trigonal S5Te3V2W2 [P3m1, no. 156]
functional: rVV10
lattice parameter a: 3.357 Å
c-axis lattice parameter: 25.98 Å

hexagonal Mg15Y [P-6m2, no. 187], zinc dopant on a magnesium site (site 5 of 5), 1 in 30
functional: r²SCAN
lattice parameter a: 6.469 Å
c-axis lattice parameter: 10.21 Å
mean distance between the dopant and its 12 nearest neighbours: 3.156 Å
volumetric strain based on volume per atom: -1.444 %